compound & space group & system & method & remark & result \\
\hline
reaction Si(CH3)3(N(CH3)2)* → Si(CH3)2(N(CH3)2)* + CH3* on Mo(110) & - & - & rev-vdW-DF2 & - & d(Si–C) at the transition state for the bond being cleaved 1.98 angstrom; magnitude of the imaginary frequency at the transition state in the rigid-slab approximation 104 cm^-1; q$_{Bader}$(ads) at the TS -0.40 e; zero-point energy contribution to the forward activation barrier -0.05 eV \\
amorphous In-Ga oxide (In:Ga = 3:1) & - & In atom (bonded to 6 O; 2.51 Å from the defect) at interstitial H (charge +1; as a hydroxyl; nearest metals In at 2.5 Å, In at 2.7 Å, In at 2.7 Å, In at 2.9 Å and In at 3.2 Å) & HSE06 on r²SCAN geometries & such values missed their lab check, which had only other elements; a learned potential made the glass & ¹¹⁵In NQCC (C_Q) 155 MHz \\
alpha-quartz O$_{2}$Si & - & interstitial iridium atom (Ir$_{i}$), most stable geometry for each charge state & r2SCAN & the supercell may bias an open shell's anisotropy; not checked against measurements & lowest principal value of the elastic dipole tensor for q = +1, E$_{F}$ = E$_{VBM}$ (positive = expansive) 3.2 eV; intermediate principal value of the elastic dipole tensor (positive = expansive) for charge state +1, Fermi level at the VBM 4.3 eV; P$_{max}$(q = +1, E$_{F}$ = E$_{VBM}$), largest eigenvalue of the elastic dipole tensor (positive = expansion) 6.8 eV \\
a-In–Ga–Zn–O with cation ratio In:Ga:Zn = 1:1:2 & - & O atom (bonded to 1 In, 1 Ga and 1 Zn; 3.18 Å from the defect) at an O vacancy (charge 0; the missing O was bonded to 1 In, 1 Ga and 2 Zn; nearest metals Zn at 1.8 Å, Ga at 2.1 Å, In at 2.5 Å, Zn at 2.6 Å and Zn at 2.9 Å) & HSE06 on r²SCAN geometries & such values missed their lab check; a learned potential made the glass & ¹⁷O NMR quadrupolar coupling parameter C_Q 4.52 MHz \\
zircon-type HfO$_{4}$Si & - & hafnium monovacancy (V$_{Hf}$), charge -1, spin 1/2, about C1 symmetry, nucleus: Hf with 8 O at 2.10 to 2.26 Å, 4.55 Å from the atom with the most spin & HSE06 & this charge is never the stable one; the isotropic part lacks core polarization & ¹⁷⁷Hf isotropic hyperfine parameter a$_{iso}$ -1.19 MHz; b(¹⁷⁷Hf) in A∥ = a + 2b 0.06 MHz \\
aluminum (100) surface & - & - & PBEsol & - & electron work function 4.3 eV \\
BN & F$\bar{4}$3m & nitrogen monovacancy (V$_{N}$), charge +2, spin 1/2, about Td symmetry, nucleus: B with 4 N at 1.54 to 1.61 Å, 2.39 Å from the atom with the most spin, mean of 12 alike & DD-PBE0 on HSE06 geometries & - & a$_{iso}$(¹¹B) 3.76 MHz; ¹¹B anisotropic hyperfine constant b (A∥ = a + 2b) 0.73 MHz; nuclear quadrupole coupling constant of ¹¹B 0.77 MHz; net unpaired spin inside the atomic Voronoi polyhedron 0.005 electrons \\
NiSi & Pnma & silicon self-interstitial (Si$_{i}$) & PBEsol + transition-state theory with r²SCAN vibrations & the same calculation in r2SCAN missed its lab check on diffusion in compounds; its lowest form is Si on Ni's site plus Ni interstitial & log10 D$_{d}$ ∥ c (defect diffusivity in cm²/s, T = 300 °C) -11.3 \\
(0001) surface of β-Si$_{3}$N$_{4}$ bearing 6.0 NH$_{2}$ and 6.0 NH per square nanometer & - & band of the scissor of NH2 bonded to two Si (one mode per cell) at the reacting site before the step N-MoF5* + NH3 → N-MoF4(NH2)* + HF (earlier: MoF6 binds at N-H and loses F as HF; one surface proton had also moved), simulation cell of 1.5 nm² & PBEsol & not checked against measurements; rough, from few k-points & IR band intensity per simulation cell (sum over both field directions parallel to the surface) 110 km/mol \\
amorphous Al$_{2}$O$_{3}$ with 7.2 OH/nm² & - & reaction O-H* + GaMe3 → O-GaMe2* + CH4 (GaMe3 = trimethylgallium), supercell area of 1.11 nm² & ωB97M-V//r²SCAN+rVV10 & r2SCAN+rVV10 missed its lab check on barriers; includes a surface proton's move; one patch of a glass that a learned potential made; the slab has a lower form & activation barrier from the adsorbed state 0.62 eV \\
amorphous HfO$_{2}$ film on amorphous In$_{3}$GaZn$_{2}$O$_{8}$ & - & O atom (bonded to 1 Ga at 1.90 Å, 1 Hf at 2.11 Å and 2 In at 2.22 to 2.29 Å; 2.4 Å from the defect's centre; 1.2 Å into the amorphous In3GaZn2O8 from the interface) at an O vacancy (charge 0; 1.6 Å into the amorphous In3GaZn2O8 from the interface) in a stack & HSE06 ΔSCF & atoms' shifts narrowly missed their lab check; one small model of the interface & E$_{B}$(O 1s, with defect) − E$_{B}$(O 1s, same atom without defect) 0.21 eV \\
the aqueous cleavage of the Ge-Si bond of GeH2(SiH3)-SiH3 (a cluster model of SiGe) by water & - & 3 further explicit waters, in pure water, direct path with no adduct & ωB97M-V/C-PCM//B3LYP-D4 & this method missed its lab check; ωB97M-V's barriers for Ge and SiGe are far above those from measured etch rates & overall free-energy barrier ΔG‡ (25 °C, largest climb from the reactants or any earlier minimum) 205.0 kJ/mol; log10 of the per-bond transition state theory rate in s⁻¹ at 25 °C in pure H2O -23.1 \\
gas-phase reaction RhCl(CO)2 → RhCl(CO) + CO & - & - & r²SCAN-D4//PBE0-D3(BJ) & not checked against measurements; spin-orbit coupling is treated only roughly & bond-breaking enthalpy at 298 K 223.0 kJ/mol \\
disordered RuO2 layer on Ru(0001), with 3.8 OH per nm² (a model of ruthenium's native oxide) & - & full inhibitor layer of acetylacetone (enol) (bound by Hacac + OH* → C5H7O2* + H2O), 1.57 nm² cell, 2.5 molecules per nm² & optB88-vdW//r²SCAN+rVV10 & r2SCAN+rVV10 missed its lab check on layers' densities and losses; its electronic state is in doubt; one patch of a glass that a learned potential made; sensitive to the site & average reaction energy per molecule -0.56 eV; re-adsorption reaction energy of the least strongly bound molecule -0.09 eV \\
tetragonal (P42/nmc) HfO2 with Gd on 6.25% of the cation sites, Ti on 3.12% of the cation sites and compensating vacancies on 1.56% of the O sites & - & stress-free, one quasi-random Hf29Gd2TiO63 cell & r²SCAN+rVV10 & - & ECN of O 3.3; mean interatomic distance from O to its bonded neighbors 2.136 angstrom \\
amorphous InGaZnO$_{4}$ & - & Zn atom (bonded to 4 O; 2.99 Å from the defect) at interstitial H (charge +1; as a hydroxyl; nearest metals Zn at 2.4 Å, Zn at 2.5 Å, Zn at 2.5 Å, In at 2.7 Å and Ga at 2.9 Å) & LAK on r²SCAN geometries & such values missed their lab check; a learned potential made the glass & ⁶⁷Zn C_Q 25.5 MHz \\
Co adatom on Si-terminated fluorite CoSi2(111) & - & ideal bulk truncation, energetically most favorable termination & r²SCAN + transition-state theory with r²SCAN vibrations & this method missed its lab check on pure metals' adatoms; the vibrations may not be converged with the k-points; a lower form of the defect may exist; the vibrations' electronic state is unsure; this ideal face wouldn't be stable in equilibrium & log10 of the single-defect diffusivity in cm² s⁻¹ at 300 °C -15.6; decimal logarithm of the thickness-weighted surface mass diffusivity δD in cm³/s at 100 °C in the stoichiometric crystal -38.5; decimal logarithm of the thickness-weighted surface mass diffusivity δD in cm³/s at 300 °C in the stoichiometric crystal -29.0; decimal logarithm of the thickness-weighted surface mass diffusivity δD in cm³/s at 400 °C in the stoichiometric crystal -26.4 \\
Ru & P6$_{3}$/mmc & freestanding 1.41-nm-thick (10$\bar{1}$0)-oriented thin film, 12 atomic layers thick, Ru termination on both sides, each cut 0.78 Å above the adjacent plane, at 300 K, current ∥ [1$\bar{2}$10], atomic-sphere projection & r2SCAN & magnetic here, unlike the bulk, perhaps spuriously; functionals differ widely on its moments & fraction of the ballistic conductance carried by layer 1 from the top 10.1 %; fraction of the ballistic conductance carried by layer 2 from the top 9.7 %; fraction of the ballistic conductance carried by layer 3 from the top 8.1 %; fraction of the ballistic conductance carried by layer 4 from the top 7.0 %; fraction of the ballistic conductance carried by layer 5 from the top 7.1 %; fraction of the ballistic conductance carried by layer 6 from the top 8.0 % \\
a-In–Ga–Zn–O with cation ratio In:Ga:Zn = 3:1:1 & - & O atom (bonded to 3 In and 1 Ga; 3.35 Å from the defect) at an O vacancy (charge 0; the missing O was bonded to 2 In and 1 Zn; nearest metals In at 1.7 Å, Zn at 1.8 Å, In at 1.9 Å, In at 3.3 Å and Zn at 3.3 Å) & HSE06 on r²SCAN geometries & such values missed their lab check; a learned potential made the glass; it may ionize in a larger cell; includes a lasting rearrangement of the glass; the sign means little, as η is near 1 & ¹⁷O NMR quadrupolar coupling parameter C_Q -0.95 MHz \\
gaseous RuMe(CO)2⁺ & - & singlet, cation of: dicarbonyl(methyl)ruthenium & ωB97X-D3(BJ) & - & shortest center-to-ligand Ru-C distance 1.846 angstrom; longest Ru–C distance from the central atom to a ligand 1.999 angstrom; minimum C-Ru-C angle 88 °; maximum C-Ru-C angle 93 ° \\
isolated Zn⁰–Os⁰ atom pair & - & lowest electronic state found, head-on collision, vs. center-of-mass energy & scalar-relativistic Hartree-Fock & not checked against measurements & turning-point distance for a collision energy of 300 eV 0.879 angstrom; turning-point distance for a collision energy of 1000 eV 0.659 angstrom; turning-point distance for a collision energy of 3000 eV 0.4849 angstrom \\
Si & - & substitutional indium impurity (In$_{Si}$), net magnetization 1 μB (q = 0), 0 μB (q = -1) & HISS & from an extrapolated curve; such barriers missed their lab check, and real ones can be far lower & Marcus barrier height for electron trapping at the defect with charge 0 1.80 eV; classical hole-capture energy barrier from the crossing of the configuration-coordinate curves, initial charge -1 0.01 eV; ΔE$_{b}$ for h⁺ capture (Marcus), initial charge state -1 0.00 eV \\
unsupported 2-cation-layer Hf$_{0.5}$Zr$_{0.5}$O$_{2}$ (001) slab cleaved from the monoclinic P21/c phase & - & alternating planes of hafnium and zirconium, uptake of 2 H$_{2}$O per 27 Å² cell on each face & PBEsol on r²SCAN+rVV10 geometries & the same calculation in r2SCAN+rVV10 missed its lab check & surface energy γ (mean of both faces, relative to the crystal and free H2O at 0 K) -0.1 J m⁻²; binding energy per adsorbed H$_{2}$O relative to the pristine film (negative for favorable binding) -1.605 eV \\
CoSi & P2$_{1}$3 & - & PBEsol on rescaled r²SCAN geometries & not checked against measurements & ballistic conductance per cross-sectional area of the bulk crystal for [100] transport at room temperature 0.0757 ×10¹⁵ S/m² \\
interstitial C atom beneath the Rh(110) surface & - & C areal density 1.6 nm⁻², energetically preferred site between 2.15 and 4.3 Å deep & BEEF-vdW on rescaled rev-vdW-DF2 geometries & the same calculation in rev-vdW-DF2 missed its lab check on pure metals & energy change on absorbing C from CH$_{4}$(g) and releasing 2 H$_{2}$(g) (negative if energetically favourable) 2.15 eV; E − E(C on surface) 0.87 eV \\
AlSb & F-43m & P on Al's site & HSE06 & - & nearest-neighbour P–Sb distance, charge state +2 2.63 angstrom; off-center distance of the P dopant, charge state +2 0.03 angstrom; nearest-neighbour P–Sb distance, charge state -1 2.58 angstrom; off-center distance of the P dopant, charge state -1 1.37 angstrom \\
AgSb$_{3}$Zr$_{5}$ & P6$_{3}$/mcm & crystal structure from r2SCAN & r2SCAN & - & ballistic-limit conductance per cross-sectional area, current crossing the (0001) plane 0.397 ×10¹⁵ S/m²; ballistic-limit conductance per cross-sectional area, current crossing the (10$\bar{1}$0) plane 0.211 ×10¹⁵ S/m²; ballistic-limit conductance per cross-sectional area, current crossing the (11$\bar{2}$0) plane 0.213 ×10¹⁵ S/m²; ballistic-limit conductance per cross-sectional area, current crossing the (10$\bar{1}$1) plane 0.350 ×10¹⁵ S/m² \\
Al$_{2}$Lu & Fd$\bar{3}$m & aluminum self-interstitial (Al$_{i}$) & RPBE + transition-state theory with r²SCAN vibrations & the same calculation in r2SCAN missed its lab check on diffusion in compounds & base-10 logarithm of the defect diffusivity in cm²/s at 300 °C -3.9 \\
(10$\bar{1}$0) surface of AlN with one NH$_{2}$ group bonded to each outermost aluminum and one hydrogen atom to each outermost nitrogen & - & band of the bend of NH bonded to three Al (the lower in wavenumber of 2 such; one mode per cell) at the reacting site after the step N-H* + MoO2Cl2 → N-MoO2Cl* + HCl, simulation cell of 0.9 nm² & r²SCAN+rVV10 & not checked against measurements; the product may have lower forms & infrared intensity I$_{⊥}$ (per cell, field perpendicular to the surface plane) 10 km/mol \\
gas-phase ion-pair formation e⁻ + GeCl2(OMe2) → GeCl2⁻ + Me2O⁺ + e⁻ & - & - & ωB97M-V//ωB97X-D3(BJ) & not checked against measurements & thermochemical reaction threshold ΔE(0 K) 9.00 eV \\
an isolated pair of neutral Sc and Pt atoms & - & lowest electronic state found, positive if the Pt end is positive & scalar-relativistic r²SCAN & - & μ(R = 0.3 Å) -0.05 D; μ(R = 0.35 Å) 0.37 D; μ(R = 0.4 Å) 0.85 D; μ(R = 0.45 Å) -2.31 D; μ(R = 0.5 Å) -1.99 D; μ(R = 0.6 Å) -1.67 D \\
ZrO$_{2}$ in the tetragonal P42/nmc structure with Sr replacing 6.25% of the cations, charge-balanced by vacancies on 3.12% of the O sites & - & in-plane lattice fixed to the polar phase's (001) plane at -2% biaxial strain, most stable orientation of this phase, one Zr$_{30}$Sr$_{2}$O$_{62}$ special quasirandom structure & r²SCAN+rVV10 & not checked against measurements & computed bandgap energy (counting any defect levels) 4.5 eV \\